Computed values

HISS + transition-state theory with r2SCAN prefactors predicts that an O vacancy holding two H in amorphous Ga-Zn oxide (Ga:Zn = 5:1) (site-averaged) (remark: a learned potential made the glass; not checked against measurements) has a decimal logarithm of the per-second rate of the lowest-barrier step from two metal-bonded H to H₂ at 100 °C, charge 0 of -7.8, a decimal logarithm of the per-second rate of the lowest-barrier step from two metal-bonded H to H₂ at 250 °C, charge 0 of -1.8 and a decimal logarithm of the per-second rate of the lowest-barrier step from two metal-bonded H to H₂ at 400 °C, charge 0 of 1.5. HISS + transition-state theory with r2SCAN prefactors gives oxygen interstitial defect in amorphous In-Ga-Zn oxide of metal composition In:Ga:Zn = 5:1:6 (site-averaged) (remark: a learned potential made the glass; not checked against measurements; it may sooner change its charge at some sites; a lower hop is often missed) a log10 ν for the lowest-barrier move of the extra oxide ion, ν in s⁻¹, q = -2, at 100 °C of 1.8, a log10 ν for the lowest-barrier move of the extra oxide ion, ν in s⁻¹, q = -2, at 250 °C of 4.9 and a log10 ν for the lowest-barrier move of the extra oxide ion, ν in s⁻¹, q = -2, at 400 °C of 6.7. HISS + transition-state theory with r2SCAN prefactors gives H interstitial in amorphous Ga-Zn-O (Ga:Zn = 1:1) (site-averaged) (remark: a learned potential made the glass; not checked against measurements; in r2SCAN it would probably ionise first at some sites) a base-10 logarithm of the transition-state-theory rate (per second) of the lowest-barrier H hop between metal neighbors, q = -1, 100 °C of 1.6. HSE06 + transition-state theory with r2SCAN prefactors predicts that an O vacancy holding one H in amorphous In-Ga oxide (In:Ga = 1:1) (site-averaged) (remark: a learned potential made the glass; not checked against measurements; in r2SCAN it would probably ionise first at some sites) has a base-10 logarithm of the transition-state-theory rate (per second) of the lowest-barrier H hop between metal neighbors, q = +1, 100 °C of -7.1 and a base-10 logarithm of the transition-state-theory rate (per second) of the lowest-barrier H hop between metal neighbors, q = +1, 250 °C of -1.3. DD-PBE0 + transition-state theory with r2SCAN prefactors predicts that an O vacancy holding two H in amorphous Ga-Zn oxide (Ga:Zn = 1:5) (site-averaged) (remark: a learned potential made the glass; not checked against measurements) has a base-10 logarithm of the transition-state-theory rate (per second) of the lowest-barrier H hop between metal neighbors, q = 0, 100 °C of 2.9, a base-10 logarithm of the transition-state-theory rate (per second) of the lowest-barrier H hop between metal neighbors, q = 0, 250 °C of 5.9 and a base-10 logarithm of the transition-state-theory rate (per second) of the lowest-barrier H hop between metal neighbors, q = 0, 400 °C of 7.5. r2SCAN + transition-state theory predicts that Cl on O's site in amorphous In2O3 (mean over sites) (remark: a learned potential made the glass; not checked against measurements; a lower hop is often missed; one hop doesn't show how mobile it is) has a log10 k_hop for Cl relocating by its lowest-barrier hop, k in s⁻¹, q = +1, 100 °C of -0.8, a log10 k_hop for Cl relocating by its lowest-barrier hop, k in s⁻¹, q = +1, 250 °C of 3.3 and a log10 k_hop for Cl relocating by its lowest-barrier hop, k in s⁻¹, q = +1, 400 °C of 5.5. HSE06 (relaxed in HSE06) + transition-state theory with r2SCAN prefactors predicts that interstitial Cl in amorphous In-Ga-Zn oxide (In:Ga:Zn = 1:4:1) (mean over sites) (remark: a learned potential made the glass; not checked against measurements; a lower hop is often missed; one hop doesn't show how mobile it is) has a log10 k_hop for Cl relocating by its lowest-barrier hop, k in s⁻¹, q = -1, 100 °C of -6.0, a log10 k_hop for Cl relocating by its lowest-barrier hop, k in s⁻¹, q = -1, 250 °C of -0.5 and a log10 k_hop for Cl relocating by its lowest-barrier hop, k in s⁻¹, q = -1, 400 °C of 2.6. HSE06 + transition-state theory with r2SCAN prefactors gives an O vacancy in amorphous In-Sb oxide (In:Sb = 5:1) (mean over sites) (remark: a learned potential made the glass; not checked against measurements) a log10(k/s⁻¹) for the lowest-barrier vacancy jump at 100 °C, q = +2 of 5.6, a log10(k/s⁻¹) for the lowest-barrier vacancy jump at 250 °C, q = +2 of 7.7 and a log10(k/s⁻¹) for the lowest-barrier vacancy jump at 400 °C, q = +2 of 8.9.